DFT results

glassy germanium-silicon-tellurium-selenium (16 at.% Ge, 44 at.% Si, 14 at.% Te and 26 at.% Se) was studied in r2SCAN meta-GGA (remark: a learned potential made the glass), where its static dielectric constant equals 13.439.
Within r2SCAN meta-GGA, glassy Si32.6Y5.6Al2O26.3N33.5 (remark: a learned potential made the glass) is found to have a static dielectric constant of 9.046.
glassy Si25.8Y10.5Mg2.7O42.7N18.3 was studied in r2SCAN meta-GGA (remark: a learned potential made the glass), where its static dielectric constant equals 9.350.
glassy Ba-Pb-Te-O (cation ratio Ba:Pb:Te = 37:23:40) was studied in r2SCAN meta-GGA (remark: a learned potential made the glass), where its static dielectric constant equals 14.098.
Within r2SCAN meta-GGA, amorphous Zr56Hf37La7 oxynitride with 35% N (remark: a learned potential made the glass) is found to have a static dielectric constant of 25.106.
glassy Y-Hf-Zr-O (cation ratio Y:Hf:Zr = 37:33:30) was studied in r2SCAN meta-GGA (remark: a learned potential made the glass), where its static dielectric constant equals 21.287.
Within r2SCAN meta-GGA, amorphous Si68Al22Ti10 oxide (remark: a learned potential made the glass) is found to have a static dielectric constant of 4.825.
glassy Si-Al-B-O (cation ratio Si:Al:B = 52:24:24) was studied in r2SCAN meta-GGA (remark: a learned potential made the glass), where its static dielectric constant equals 4.324.